Computed values

When ilmenite-type calcium metastannate is calculated with r²SCAN with HSE06 band edges, the p type limit above valence band is 1.74 eV and the n type limit below conduction band is 0.14 eV.